Calculated properties

HfWTiN3 (space group P-3m1), on the lattice of HfZrTiN3 | WC | theoretical band-gap energy 0.00 eV
ScHfRuPt (space group F-43m), on the lattice of ScHfRuCo | WC | theoretical band-gap energy 0.00 eV